r²SCAN+D3(BJ) run on lutetium hydride LuH₂, (111)-oriented film, around 14 Å in thickness finished: work function = 2.86 eV
DFT-LDA run on ilmenite-type ZnGeO₃ in R-3, No. 148, (11-20) face, t_film = 5.0 Å finished: ionization potential = 7.38 eV
DFT (PBE) run on rhombohedral Hf₅CN₄ in R-3m, No. 166, neutral hafnium vacancy (site 3 of 3), 30-atom host supercell finished: density of states within about 0.4 eV of the Fermi level = 0.240 states/eV per atom
PET-OMAD-S (machine-learned potential) run on trigonal In₂AlAs₂Sb in P3m1, No. 156 finished: volume = 28.4 Å³ per atom
AM05 run on monoclinic TlTiPSe₅ in C2/m, No. 12 (remark: doubtful) finished: mean electron effective mass = 1.00 electron masses
WC run on Na5LiC6 in Imm2, (010) surface, 12.1 Å film finished: ionization potential = 4.48 eV
r2SCAN meta-GGA run on orthorhombic In₃PAsSb in Imm2, No. 44 (remark: doubtful: it includes the strain energy of another functional's geometry) finished: formation energy = -0.30 eV per atom
PBE+D3(BJ) run on 3R-MoS₂, 2D sheet, 4-layer finished: theoretical smallest direct gap = 1.526 eV
DFT (PBE) run on trigonal lanthanum scandium indium nitride La₃Sc₂InN₆ in P3m1, No. 156, neutral nitrogen vacancy (site 1 of 6), 36-atom host supercell (remark: doubtful: the moment doesn't fit the electron count, so bands are partly filled on this k-mesh) finished: net spin moment of the cell = 0.875 μB, largest spin moment on one atom = 0.048 μB
DFT (PBE) run on HFeSe2 in Pnma, (100) surface, 11.9 Å film (remark: doubtful) finished: theoretical band gap = 0.00 eV
PBE+D4 run on trigonal In₂GaAs₂Sb in P3m1, No. 156, (11-20) face, t_film = 4.3 Å (remark: doubtful: it includes the strain energy of another functional's geometry) finished: surface energy = 0.50 J/m²
PET-OMat-S (machine-learned potential) run on TaNb4N5 in P-6m2, C substituting for N (site 1 of 3), 1 in 20 finished: substitution energy = 1.38 eV
DFT-LDA run on orthorhombic TiGeSi in F222, No. 22, (110) face, t_film = 8.4 Å finished: work function = 4.25 eV
DFT (PBE) run on monoclinic SnZrGe₂Si₂N₈ in Pm, No. 6 finished: lattice constant a = 8.266 Å, lattice constant b = 3.149 Å, lattice constant c = 8.305 Å
r²SCANh run on trigonal GeC in P3m1, No. 156 finished: theoretical widest gap near the Fermi level = 2.689 eV, theoretical gap between filled and empty levels = 2.689 eV
DFT (PBEsol) run on Al7As4Sb3 in R3m, neutral Al vacancy (site 2 of 7), 42-atom cell (remark: doubtful) finished: net spin moment of the cell = 0.225 μB, largest spin moment on one atom = 0.036 μB